DFT results

B substituting for the C atom at a dangling-bond site (three Si back bonds) near the interface between SiO$_2$ and the polar faces of 4H-SiC, 0.9 Å into the 4H-SiC from interface 2, the C face, (000-1), of 4H-SiC against SiO2
functional: HSE
remark: one site in one model; this method missed its lab check
A$_{iso}$(11B) of the atom with the highest spin population, q = +1: 4.5 MHz